According to HSE06 on r2SCAN geometries, a Ga atom (bonded to 5 O; 3.93 Å from the defect) at interstitial H (charge -1; as a hydroxyl; nearest metals In at 2.5 Å, Ga at 2.6 Å, Ga at 2.7 Å, In at 2.8 Å and Ga at 2.9 Å) in InGaZnO4 (amorphous) (remark: such values missed their lab check; a learned potential made the glass; metals trap two of the electrons, and in HSE06 such forms are almost never as stable as charge +1) has a quadrupole coupling C_Q of ⁷¹Ga of -24.2 MHz.